Calculated properties

formula	symmetry	method	remark	total-energy difference E − E(ordered P2) [meV/atom]
GaSiGe2	P-1, #2	DFT-PBE	doubtful: it includes the strain energy of another functional's geometry	-7.954